First-principles data

DFT-r2SCAN predicts that an O atom (bonded to 2 In and 1 Ga; 3.09 Å from the defect) at interstitial H (charge -1; as a hydroxyl; nearest metals Zn at 2.4 Å, In at 2.5 Å, Zn at 2.7 Å, In at 2.9 Å and In at 3.0 Å) in In-Ga-Zn oxide (amorphous, 2:1:2 metal atomic ratio) (remark: such values missed their lab check; a learned potential made the glass; it may ionize in a larger cell; metals trap two of the electrons, and in HSE06 such forms are almost never as stable as charge +1) has a quadrupole coupling C_Q of ¹⁷O of 6.29 MHz and a field-gradient asymmetry η of 0.34.
DFT-r2SCAN predicts that an O atom (bonded to 4 In; 2.86 Å from the defect) at interstitial H (charge -1; as a hydroxyl; nearest metals Ga at 2.4 Å, Zn at 2.5 Å, In at 2.6 Å, In at 2.8 Å and In at 2.9 Å) in In-Ga-Zn oxide (amorphous, 3:1:1 metal atomic ratio) (remark: such values missed their lab check; a learned potential made the glass; it may ionize in a larger cell; metals trap two of the electrons, and in HSE06 such forms are almost never as stable as charge +1; includes a lasting rearrangement of the glass; the sign means little, as η is near 1) has a quadrupole coupling C_Q of ¹⁷O of 2.75 MHz and a field-gradient asymmetry η of 0.96.
RPBE//rev-vdW-DF2 gives the reaction Ir(EtCp)(cod)* + O* → Ir(cod)* + cyclo[C(CH2CH3)(O)CHCHCHCH]* on Ir(211) (cod: 1,5-cyclooctadiene) (remark: an adsorbate's ring lies on the surface, and has nearly left its metal; the saddle is only one stage's, and another may be higher; the barrier may be far too high, as the path may not begin at the reactant's lowest pose; DFT didn't follow the whole path) an activation barrier from the separately adsorbed reactants of 1.93 eV.
r2SCAN ΔSCF on r2SCAN+rVV10 geometries predicts that an O atom (bonded to C and Hf, and to Ru of the surface; one of 3 alike) of intact adsorbed Hf(OEt)4 on uncovered (0001) face of ruthenium (at a coverage of 0.63/nm²) (remark: not checked against measurements) has a core-level O 1s binding-energy shift (relative to O bonded to C and Hf in gaseous Hf(OEt)4, a mean over 4 such atoms, after adding the adsorbate-free surface's work function) of -0.60 eV, an initial-state part of the O 1s shift (relative to O bonded to C and Hf in gaseous Hf(OEt)4, a mean over 4 such atoms, after adding the adsorbate-free surface's work function) of 1.90 eV and a final-state (screening) part of the O 1s shift (relative to O bonded to C and Hf in gaseous Hf(OEt)4, a mean over 4 such atoms, after adding the adsorbate-free surface's work function) of -2.50 eV.
DFT-r2SCAN predicts that Si on La's site next to interstitial H in hexagonal La2O3 (P-3m1) (charge +2, C1 but nearly Cs symmetry, local vibrational mode: the 7th highest of 7, a bend or wag of H across its bond to O) (remark: may depend on the cell's size and k-points) has a harmonic wavenumber of 657 cm-1.
r2SCAN+rVV10 predicts that a loss peak (mostly the O-H stretch of weakly hydrogen-bonded OH bonded to Si; the higher in wavenumber of 2 such) in the infrared difference spectrum (after less before, reacting groups only, field normal to the surface, 20 cm-1 line width) of the step O-H* + Hf(OiPr)4 → O-Hf(OiPr)3* + iPrOH on α-cristobalite SiO₂(101) slab bearing 4.9 single silanols (≡Si-OH) per square nanometer of surface (cell area 1.6 nm²) (remark: not checked against measurements; the product may have lower forms) has an infrared intensity lost (per cell, as that of one line of the same height) of 12 km/mol.
PBEsol on HSE06 geometries predicts that Ge on Y's site next to interstitial O in cubic Y2O3 (Ia-3) (charge 0, spin 1/2, on the Y site with 6 O at a mean 2.28 Å, about C1 symmetry, nucleus: Y with 7 O at 2.18 to 2.61 Å, 2.18 Å from the atom with the most spin) (remark: this charge is never the stable one) has a net spin on the atom (in its Voronoi cell) of -0.007 electrons.
DFT-HSE06 gives scandium substituting for zinc (Sc_Zn) in zinc-blende ZnSe (F4̄3m) (lowest-energy structure taken separately for each charge) (remark: not checked against measurements) a change in formation energy at a hydrostatic volume change of -1.5% (charge +1, Fermi level at the valence band top) of 84 meV, a change in formation energy at a hydrostatic volume change of +1.5% (charge +1, Fermi level at the valence band top) of -81 meV, a change in formation energy at -2% biaxial strain in the (001) plane (charge +1, Fermi level at the valence band top) of 146 meV, a change in formation energy at +2% biaxial strain in the (001) plane (charge +1, Fermi level at the valence band top) of -2 meV, a change in formation energy at -1% strain under uniaxial stress along [110] (charge +1, Fermi level at the valence band top) of 67 meV and a change in formation energy at +1% strain under uniaxial stress along [110] (charge +1, Fermi level at the valence band top) of 1 meV.
binary-encounter-Bethe (BEB) theory on G0W0 levels//ωB97X-D3(BJ) gives gaseous SiMe3(CH2tBu) (name: trimethyl(neopentyl)silane) (remark: not checked against measurements) an electron-impact ionization rate coefficient (Maxwellian electrons, kT = 2 eV) of 5.1e-16 m³/s, an electron-impact ionization rate coefficient (Maxwellian electrons, kT = 3 eV) of 4.9e-15 m³/s, an electron-impact ionization rate coefficient (Maxwellian electrons, kT = 5 eV) of 3.5e-14 m³/s and an electron-impact ionization rate coefficient (Maxwellian electrons, kT = 10 eV) of 1.9e-13 m³/s.
transition-state theory on r2SCAN+rVV10 gives a lone Ag ad-atom on Re(0001) (remark: this method missed its lab check on barriers) a rate per path of hopping in the easiest direction (25 °C) of 1.5e+10 s⁻¹ and a rate per path of hopping in the easiest direction (100 °C) of 3.8e+10 s⁻¹.
ωB97M-V/SMD//B3LYP-D4 gives the aqueous oxidation of the Si-H bond of Si-H on the dimer of a nine-atom cage cut from Si(100) and capped with H (a cluster model of silicon) by ClO⁻ (3 more waters included explicitly, 1 mol dm⁻³ etchant, oxidation proceeds stepwise) (remark: this method missed its lab check) a Gibbs energy of the reactant complex relative to the separated reactants (25 °C) of 29.4 kJ/mol, a Gibbs energy of the first transition state relative to the separated reactants (Si-O forms, 25 °C) of 45.1 kJ/mol, a Gibbs energy of the intermediate relative to the separated reactants (adduct, 25 °C) of 44.7 kJ/mol, a Gibbs energy of the second transition state relative to the separated reactants (H-O forms, Si-H breaks and O-Cl breaks, 25 °C) of 89.5 kJ/mol and a Gibbs energy of the product complex relative to the separated reactants (25 °C) of -361.5 kJ/mol.
PBE0-D3(BJ)/SMD//B3LYP-D4 predicts that the aqueous cleavage of the Si-N bond of SiF3-N(SiH3)2 (a cluster model of silicon nitride) by F⁻ (4 further explicit waters, etchant at 1 mol/L, associative path) (remark: this method missed its lab check; no saddle was found, so a constrained structure stands in for it; in ωB97M-V/SMD it lies below a neighboring minimum, so is no barrier from that side) has a Gibbs energy of the first transition state relative to the separated reactants (Si-F forms, 25 °C) of 32.9 kJ/mol.
r2SCAN+rVV10 gives antipolar orthorhombic (Pbca) HfO2 with La on 6.25% of the cation sites and P on 6.25% of the cation sites (stress-free, one quasi-random Hf28La2P2O64 cell) (remark: not checked against measurements; the polar phase is strongly distorted) an energy relative to the polar Pca21 phase of 13.1 meV per formula unit.
rev-vdW-DF2 predicts that cyclo[CCHCH(O)CHCH]_ads → cyclo[CCCHCH(O)CH]_ads + H_ads at the rhodium (100) surface has a C-H distance in the transition state (breaking bond) of 1.68 Å, a magnitude of the transition state's imaginary frequency (rigid slab) of 772 cm-1, a net Bader charge on the adsorbate in the transition state of -0.84 e and a zero-point correction to the forward barrier of -0.14 eV.
rev-vdW-DF2 predicts that the F penetration TS at Al₃Ti(110) (Al-terminated) (adsorbed fluorine at 5.7 atoms per nm² (4 per cell), only the most loosely bound atom going subsurface, between its most favorable sites on the surface and at most 2.15 Å below it) has a vibrational frequency of F in the fixed host (lower of two modes across the path) of 172 cm⁻¹ and a vibrational frequency of F in the fixed host (higher of two modes across the path) of 482 cm⁻¹.
rev-vdW-DF2 predicts that SiH3N(CH3)2 adsorbed on Si-terminated MnP-type RhSi(011) (axes b < a < c) precovered with 3.8 CH2CHCH2 per nm² (surface cell area 1.58 nm²) (remark: the layer rearranges into a higher form than its reference, and a lower one may exist; an adsorbed state may be short-lived; it may split as it lands; the layer has a lower arrangement that the search missed) has a shortest bond from adsorbate N to surface Si of 1.96 Å, a shortest bond from adsorbate Si to surface Rh of 2.34 Å, a shortest bond from adsorbate Si to surface Si of 2.81 Å, a shortest bond from adsorbate H to surface Rh of 1.65 Å, a C-N bond length within the adsorbate of 1.48 Å and a N-Si bond length within the adsorbate of 1.88 Å.
rev-vdW-DF2 predicts that RuAl(110), Al/Ru-terminated: cyclo[CH₂CH₂CH₂CH₂CHCH]* → cyclo[CH₂CH₂CH₂CHCHCH]* + H* (remark: not checked against measurements) has a reaction energy (each species adsorbed separately) of -0.45 eV.
DFT-r2SCAN gives a Zn atom (bonded to 4 O; 3.25 Å from the defect) at interstitial H (charge -1; as a hydroxyl; nearest metals Zn at 2.4 Å, Ga at 2.4 Å, Ga at 2.4 Å, Zn at 2.5 Å and Ga at 2.6 Å) in amorphous Ga-Zn oxide (Ga:Zn = 2:1) (remark: not checked against measurements; a learned potential made the glass; metals trap two of the electrons; includes a lasting rearrangement of the glass; without the cell's charged background, about 0.2 eV higher per unit of positive charge; with the core hole its sign may differ) an initial-state Zn 1s binding-energy shift (relative to its element's mean in the defect-free film) of -0.04 eV and an initial-state Zn 1s binding-energy shift (relative to the same atom without the defect) of 0.14 eV.
transition-state theory on r2SCAN+rVV10 gives the reaction Al-O + NH3 → Al-NH2 + H-O of one molecule with one Al-O bond in amorphous-phase Al₂SiO₅ (attack on the Al of an AlO4 unit at one 1.7 Å bond chosen for a low saddle point, leaving O shared by 2 Al with a bridging angle of 126°) (remark: not checked against measurements; a learned potential made the glass; other bonds change too; the search is unsure in glasses with a metal; includes the molecule's move from another atom, where it may react more easily; the attacked bond doesn't fully break; no tunnelling or back reaction) a log10 of the rate constant in s⁻¹ (once the molecule is beside the bond, 400 °C) of 8.6 and a log10 of the rate constant in s⁻¹ (once the molecule is beside the bond, 900 °C) of 10.6.
rev-vdW-DF2//r2SCAN+rVV10 gives the etch step Cl2(g) → Cl (on the site's neighbour Si) + Cl (on the site's own Si), with the surface's Si-Si parted (the first reaction of Cl2 near the Si-Si back bond of (*O)(*Si)(*SiCl)SiCl; O inserted in one of its back bonds) on Si(100)-(2×1), with one Cl on each dimer atom (1.18 nm² cell) (remark: not checked against measurements) an adsorption energy before reaction (negative if bound) of -0.21 eV and a reaction energy (from the separated reactants to the product) of -2.20 eV.
rev-vdW-DF2 predicts that the reaction Si2H6* → 2 SiH3* on Co/Si-terminated CoSi(100) precovered with 3.2 Me-amd per nm² (1.56 nm² cell, Me-amd: N,N'-dimethylacetamidinate) (remark: this method missed its lab check on clean surfaces' barriers; the layer has a lower arrangement that the search missed; the saddle has no imaginary mode on a rigid slab; the clean surface's cell may differ in width) has an energy of the transition state less that on the clean surface, both relative to the gas of 1.08 eV.
LC-ωPBE-D3(BJ)/SMD//B3LYP-D4 with no outer waters gives the aqueous conversion of [Pt(CH2N5)(OH)(H2O)2] (square planar, singlet, ligand bound by 1 ring N) to [Pt(CH3N5)(OH)2(H2O)] (square planar, singlet, ligand bound by 1 ring N, protonated at ring N) (balanced by liquid water; ligand, in any protonation state: 5-aminotetrazolate) (remark: not checked against measurements) a standard Gibbs energy change at 25 °C of 3.5 kJ/mol.
rev-vdW-DF2 predicts that AlH(CH₃)/Al₃Sc(111) (Al/Sc termination, acac precoverage 2.5 × 10¹⁴ cm⁻²) (2.03 nm² cell, acac: acetylacetonate) (remark: this method missed its lab check on clean surfaces) has a formation energy (against Al(s) and CH4(g)) of -0.59 eV.
DFT (LDA) gives rutile TiO2 with 1 La for Ti and 1 P for Ti in 16 formula units (lowest arrangement found, stress-free, space group P1, the ideal rutile cell's axes a ≤ b, single domain at 0 K and fixed strain) (remark: the same calculation in r2SCAN+rVV10 missed its lab check; the rutile cell is partly reconstructed; the rutile cell can't hold a distortion that may lower it; the cell is polar, so this may be a frozen ferroelectric's response; undoped rutile TiO2 comes out much too soft) a mean static permittivity of 80.7, a static permittivity along a of 64.1, a static permittivity along b of 75.4 and a static permittivity along c of 103.